Crystal  System  Theory  Remark  log10 of the net rate per site in s⁻¹ at 150 °C, ignoring competing reactions  log10 of the net rate per site in s⁻¹ at 250 °C, ignoring competing reactions  log10 of the net rate per site in s⁻¹ at 350 °C, ignoring competing reactions  log10 of the net rate per site in s⁻¹ at 450 °C, ignoring competing reactions
TiN(111) with 1 ML of O in the next N positions and H on 1/3 of the O, holding the O-MoOF3* left by O-H* + MoOF4 → O-MoOF3* + HF  reaction MoOF3* + H2 → MoHF3(OH)*, 10 Pa gas pressure, 0.93 nm² cell  transition-state theory on optB88-vdW//r2SCAN+rVV10  not checked against measurements; the product can fall back, so it assumes a further step that takes 1 s; with estimated vibrations  -22.0  -20.0  -18.6  -17.7